a-SiO2 slab with 4.1 surface OH per nm², tetraisopropoxohafnium adsorbed on a full inhibitor layer of acetic acid (bound by AcOH + OH* → C2H3O2* + H2O; 3.4 per nm²), 1.45 nm² cell by HSE06-D3(BJ)//r2SCAN+rVV10 (remark: not checked against measurements; one patch of a glass that a learned potential made; the slab has a lower form) → molecular adsorption energy (negative if bound) -1.44 eV